DFT results

| Compound | Case | Method | Remark | Result |
|---|---|---|---|---|
| α-cristobalite SiO₂(101) with a single-silanol density of 4.9 nm⁻² | reaction Mg-O-H* + SiH3(NiPr2) → Mg-O-SiH3* + HNiPr2 (next cycle's ligand exchange; following O-H* + MgCp2 → O-Mg(C5H5)* + CpH and then O-Mg(C5H5)* + H2O → O-Mg(OH)* + CpH; the grafted Mg is bonded to two O and one OH of the surface), 1.63 nm² surface cell | r2SCAN+rVV10 | the reference surface relaxed to a lower form; the starting fragment isn't quite the equation's; the surface rearranged as it relaxed | reaction-induced change in the cell's outward surface dipole, with any gaseous byproduct removed, relative to the surface before the step -0.18 e Å |
| step Ru(acac)2(CO)₂* → Ru(acac)2(CO)* + CO* on the (101̄5) face of ruthenium precovered by 5.9 O atoms per nm² | 1.69 nm² cell, acac: acetylacetonate | optB88-vdW//rev-vdW-DF2 | the same calculation in rev-vdW-DF2 missed its lab check on clean surfaces' barriers; the layer rearranges into a higher form than its reference, and a lower one may exist; the search may have missed a lower arrangement of the layer; any barrier to entering the layer is left out | energy of the activated complex relative to the reactant in the gas phase -2.09 eV |
| rhombohedral perovskite lanthanum aluminum oxide | chromium replacing aluminum (Cr_{Al}), most favourable atomic arrangement for each defect charge | r2SCAN meta-GGA | rough, as the host's stress is far from linear; the supercell may bias an open shell's anisotropy; not checked against measurements | sensitivity of the defect formation energy to biaxial tensile strain in the (001) plane, charge state +1, electron chemical potential at the VBM -45 meV/%; lowest slope of formation energy vs. tensile strain among defect orientations, uniaxial stress along [100], charge +1, Fermi level at the valence band maximum -17 meV/%; upper limit over orientations of the formation energy vs. tensile strain slope, uniaxial stress along [100], charge +1, Fermi energy at the valence band edge 1 meV/% |
| amorphous oxide of In and Ga in the atomic ratio 3:1 | O atom (bonded to 3 In and 1 Ga at 2.10 to 2.21 Å) (the higher in coupling of 2 such), non-defective cell, melt-quench realization 8 | r2SCAN with semicore states | such values missed their lab check; a learned potential made the glass | ¹⁷O quadrupolar coupling constant C_Q 1.93 MHz |